Cd6S4SeTe (P3m1) by r2SCAN (remark: without LO-TO splitting) → highest-frequency Γ mode without LO–TO splitting 290 cm-1
2H-ScCuO2 (P63/mmc), ε = -3% along [1-100], all other strain components zero by r2SCAN (remark: without LO-TO splitting) → highest-frequency Γ mode without LO–TO splitting 766 cm-1